- Ba₂Se₃ (space group Cmc2₁), (010)-oriented surface, 13.2 Å thick film: HSE12 calculated band gap 2.46 eV
- rock salt ScSe, Zn-for-Sc substitution, substitution level 1/16: DFT-PBEsol substitution energy 2.28 eV
- Ba₂As (space group Pnma), Sn-for-As substitution, substitution level 1/8: r²SCAN+SOC (remark: doubtful: it includes the strain energy of another functional's geometry) substitution energy 0.93 eV
- CuSn₂ (space group Pnma): HSEsol calculated band gap 0.00 eV